Computed values

SnIrCoMg in F4̄3m, No. 216, +1.5% biaxial strain in the (110) plane
functional: MACE-MPA-0 (machine-learned potential)
strain energy E_s: 5.155 meV per atom
mean in-plane stress σ_∥ (positive = tensile): 3.427 GPa

C₆H₆BFO₂ in P2₁/c, No. 14, +2% biaxial strain in the (010) plane
functional: rVV10
strain energy E_s: 0.834 meV per atom
mean in-plane stress σ_∥ (positive = tensile): 0.659 GPa